DFT results

RuGeSi (P4/nmm), (001) surface, 10.7 Å film / mBEEF (remark: doubtful) / density of states within about 0.2 eV of the Fermi level 0.313 states/eV per atom
CoNbGe2 (P4/nmm, No. 129) / PBEsol / density of states within about 0.2 eV of the Fermi level 0.551 states/eV per atom
Ru3RhAl4 (I4/mmm) / r2SCAN+D3(BJ) / density of states within about 0.2 eV of the Fermi level 0.534 states/eV per atom
(311) L12 ScRh3 surface, film 7.0 angstroms in thickness / vdW-DF2 / density of states within about 0.2 eV of the Fermi level 1.103 states/eV per atom
(100) Ta4FeCo surface (I422, No. 97), film 6.0 angstroms in thickness / r2SCAN / density of states within about 0.2 eV of the Fermi level 1.080 states/eV per atom
(100) Pd3In surface (Pmmn, No. 59), film 9.2 angstroms in thickness / r2SCAN+SOC / density of states within about 0.2 eV of the Fermi level 0.454 states/eV per atom
(100) Ca2Pd2Cu surface (Immm, No. 71), film 4.2 angstroms in thickness / HSE06 (remark: doubtful) / density of states within about 0.2 eV of the Fermi level 0.471 states/eV per atom
(001) IrPtGe2 surface (P21/m, No. 11), film 12.4 angstroms in thickness / HSE06 / density of states within about 0.2 eV of the Fermi level 0.282 states/eV per atom
LaTa2Ru3 (P4/mmm, No. 123) / HSE06 / density of states within about 0.2 eV of the Fermi level 0.542 states/eV per atom
SrCa2Au3 (P4/mmm), (110) surface, 12.9 Å film / r2SCAN+SOC / density of states within about 0.2 eV of the Fermi level 0.619 states/eV per atom
BaMn2C2 (I4/mmm, No. 139) / LDA / density of states within about 0.2 eV of the Fermi level 0.810 states/eV per atom / spin polarisation near the Fermi level -1.24 % / largest spin moment on one atom 0.783 μB
(110) Hf2Zr3C2N3 surface (I4/mmm, No. 139), film 4.6 angstroms in thickness / PBEsol / density of states within about 0.2 eV of the Fermi level 0.383 states/eV per atom
RuCuZn2, slab cut parallel to the (110) plane, around 8 Å in thickness / MGGAC / density of states within about 0.2 eV of the Fermi level 0.467 states/eV per atom
(110) Hf5Pd3 surface (P4/mmm, No. 123), film 11.4 angstroms in thickness / MVS / density of states within about 0.2 eV of the Fermi level 0.750 states/eV per atom
YCu3P2 (P-3m1), (11-20) surface, 7.9 Å film / LDA / density of states within about 0.2 eV of the Fermi level 0.120 states/eV per atom
(11-20) ScVB4 surface (P6/mmm, No. 191), film 4.5 angstroms in thickness / PBEsol / density of states within about 0.2 eV of the Fermi level 0.679 states/eV per atom